When the (110) surface of chalcopyrite InGaP2 (I-42d) (4.0 Å film) is calculated with DFT (PBEsol), the surface energy is 0.62 J/m2.